DFT results

1. CaMg3O12 [C2]: DFT-PBEsol cell volume per atom 10.0 Å³/atom
2. Sr2UCu2S5 [C2/m]: MACE-MPA-0 (machine-learned potential) cell volume per atom 21.9 Å³/atom